Simulation summary

formula & space group & case & theory & remark & result & lab value \\
\hline
Ba2IrCu & R3m & - & PBEsol & - & average DOS within approximately ±0.4 eV of the Fermi level 0.669 states/eV per atom & - \\
Ca2SnO4 & Pbam & Te substituting for Ca, 1 in 8 & HSE06 & - & calculated largest energy gap near the Fermi level 2.695 eV; calculated highest occupied to lowest unoccupied eigenvalue gap 2.695 eV & undoped Ca2SnO4 (Pbam): band gap = 5.05 eV \\
LaIr₂In₂ (1 0 0) & I4/mmm & 8.6 Å film & PBEsol & - & specific surface energy 1.2 J/m2 & - \\
Ca₂VIr₃ & P6₃/mmc & Ti_V, 1 in 6 & HISS & - & average DOS within approximately ±0.4 eV of the Fermi level 0.490 states/eV per atom & - \\
Sr₃Cu₂Ge₃ (0 0 1) & Cmcm & 7.9 Å film & r²SCAN+rVV10 & - & average DOS within approximately ±0.2 eV of the Fermi level 0.912 states/eV per atom & - \\
AuZnGe & F-43m & Cd substituting for Au, 1 in 8 & HSE06 & doubtful & energy of substitution 1.0 eV & - \\
Sr₃CaAu₂O₄Cl₂ & Pm & - & PBEsol & - & formation enthalpy -2.1 eV per atom & - \\
Sc2V2Ge2N & I4/mmm & neutral Ge vacancy, 35-atom cell, from the pure elements & r2SCAN & - & defect formation enthalpy ΔHf 2.0 eV & - \\
Zr₄C₃P (11-20) & R-3m & 8.4 Å film & r²SCAN+SOC & - & average DOS within approximately ±0.2 eV of the Fermi level 0.283 states/eV per atom & - \\
Sc₄BiTe₃ & Cmmm & - & HSE06 & - & average DOS within approximately ±0.4 eV of the Fermi level 0.535 states/eV per atom; isotropic shear modulus μ (Hill approximation) 33.85 GPa; E_Hill 87.21 GPa; Poisson's ratio νH in the Hill approximation 0.288; polycrystalline longitudinal elastic wave velocity vl 4.256 km/s; vt (polycrystal) 2.322 km/s & - \\
Pd₃Au₂In₃ & P6₃/mcm & - & r2SCAN & doubtful: two programs disagree under PBEsol & c-axis lattice parameter 5.497 Å & - \\
ZrPdSi & P31m & Ga substituting for Si (next to 6 Pd and 3 Zr), 1 in 9 & r²SCAN+SOC & - & average DOS within approximately ±0.4 eV of the Fermi level 0.464 states/eV per atom & - \\
IrPt (0 0 1) & I4₁/amd & 3.9 Å film & PBEsol & doubtful & average DOS within approximately ±0.2 eV of the Fermi level 1.530 states/eV per atom & - \\
Zr₃GeO₈ & Fmm2 & Br_O (4-fold site), 1 in 16 & r2SCAN & - & total magnetization of the cell 0.999 Bohr magnetons; largest atomic spin magnetic moment 0.304 Bohr magnetons & - \\
TaPt2 & I4/mmm & (110) surface, 4.8 Å film & r2SCAN & - & average DOS within approximately ±0.2 eV of the Fermi level 0.667 states/eV per atom & - \\
Ta₂WMoP₄ & P-6m2 & V_Ta⁰, 32-atom cell & PBEsol & doubtful: the average over energy may be far from the value at the Fermi level itself, and can even change the other way & average DOS within approximately ±0.4 eV of the Fermi level 0.389 states/eV per atom & - \\
NbW₂CrN₂ & P4mm & - & HSE06 & - & calculated VBM–CBM gap 0.0 eV & - \\
InB₃N₄ & P3m1 & - & PBEsol & - & average DOS within approximately ±0.4 eV of the Fermi level 0.138 states/eV per atom & - \\
PtTe (10-10) & P6₃/mmc & 3.7 Å film & PBEsol & - & specific surface energy 0.4 J/m2 & - \\
hafnium trisulphide & P2₁/m & C_S (site 2 of 3), 1 in 24 & SOGGA & doubtful: it includes the strain energy of another functional's geometry & energy of substitution 4.2 eV & - \\
Fe₃Co₂Ni₇ & Pmmm & Au_Ni (site 4 of 4), 14.3% Au & PBEsol & - & average DOS within approximately ±0.4 eV of the Fermi level 0.906 states/eV per atom; spin polarization ratio near the Fermi energy -60.44 %; largest atomic spin magnetic moment 2.813 Bohr magnetons & - \\
RhIr₂Te₆ & C2/m & - & TASK & - & average DOS within approximately ±0.2 eV of the Fermi level 0.213 states/eV per atom & - \\
Sn₄OF₆ (0 0 1) & P2₁2₁2₁ & 8.0 Å film & HSE06 & - & calculated Eg (direct) 4.772 eV & - \\
Mg₃Lu₂ScN₃O₃ & C2/m & - & PBEsol & doubtful & average electronic part of the relative permittivity 7.793; directionally averaged long-wavelength refractive index 2.792 & - \\
LaAgInGa & F-43m & (110) surface, 10.0 Å film & r²SCAN+rVV10 & - & work function φ 3.6 eV & - \\
NaTl₂MnCl₆ & I4/m & Tlᵢ⁰, 30-atom cell, from the pure elements & LDA & doubtful: it includes the strain energy of another functional's geometry & defect formation enthalpy ΔHf -0.5 eV & - \\
Ta₃Nb₅N₈ & P-6m2 & - & PET-OMAD-S (machine-learned potential) & - & formation enthalpy -1.3 eV per atom & - \\
indium(II) telluride & R-3m & free-standing 2D crystal, 3 layers & HSEsol & - & VBM depth below vacuum 5.3 eV & - \\
LuScNb₂O₈ & P2 & - & r2SCAN & - & electron effective mass m* 2.08 m₀ & - \\
BaCaCdPAs & Cmc2₁ & - & PBEsol & - & compression modulus 47 GPa & - \\
BaCuSi & P4/nmm & (100) surface, 10.4 Å film & rev-vdW-DF2 & doubtful: it includes the strain energy of another functional's geometry & specific surface energy 0.8 J/m2 & - \\
L-Mg₂NF (0 0 1) & - & 10.0 Å film & HSE12s & - & calculated VBM–CBM gap 3.1 eV & - \\